DFT results

compound	system	method	remark	distance from the Pt atom to its nearest neighbour, Ge (charge +2) [Å]	distance from the Pt atom to its nearest neighbour, Se (charge 0) [Å]
α-GeSe	Pt interstitial	r²SCAN+rVV10	this charge state isn't settled	2.39	2.39